DFT (r2SCAN) run on Cu8Ru3 in C2/m, monoclinic, Ru-site Ag (next to 11 Cu and 1 Ru), 1 out of 9 finished: a = 8.132 Å, unit cell dimension b = 3.702 Å, lattice constant c = 9.369 Å, doped-site bond distance d_avg, averaged over the 12 nearest neighbours = 2.629 Å, atomic volume change ΔΩ/Ω0 = 0.739 %
hybrid DFT (HSE06) run on BeCdO2 in I-42d, tetragonal finished: a = 4.624 Å, lattice constant c = 7.748 Å
DFT (r2SCAN) run on Ga5RhSc in P4/mmm, tetragonal, Rh-site Ni, 1 out of 4 finished: a = 4.188 Å, lattice constant c = 6.612 Å, doped-site bond distance d_avg, averaged over the 8 nearest neighbours = 2.447 Å, atomic volume change ΔΩ/Ω0 = -1.290 %
DFT (PBEsol) run on InBi (indium monobismuthide) in P4/nmm, tetragonal, In-site Ge, 1 out of 16 finished: a = 4.909 Å, lattice constant c = 4.827 Å, doped-site bond distance d_avg, averaged over the 12 nearest neighbours = 3.423 Å, atomic volume change ΔΩ/Ω0 = -0.632 %
DFT (r2SCAN) run on corundum-type vanadium trioxide, vanadium-site Pt, 1 out of 16 finished: a = 4.984 Å, lattice constant c = 14.08 Å, doped-site bond distance d_avg, averaged over the 6 nearest neighbours = 2.233 Å, atomic volume change ΔΩ/Ω0 = 0.950 %
DFT (r2SCAN) run on Cr3Hf2N7Ti2 in R3m, rhombohedral (remark: doubtful) finished: a = 3.070 Å, lattice constant c = 50.74 Å
DFT (r2SCAN) run on FeN3Sr3 in P6_3/m, hexagonal, Sr-site Y, 1 out of 12 finished: a = 7.555 Å, lattice constant c = 5.256 Å, doped-site bond distance d_avg, averaged over the 5 nearest neighbours = 2.488 Å, atomic volume change ΔΩ/Ω0 = -1.705 %
DFT (r2SCAN) run on Sr2SnO4 (distrontium stannate) in P4_2/ncm, tetragonal, O-site H (site 3 of 3), 1 out of 16 finished: a = 5.844 Å, lattice constant c = 12.52 Å, d_avg (doped site to nearest atom) = 2.361 Å, atomic volume change ΔΩ/Ω0 = 2.612 %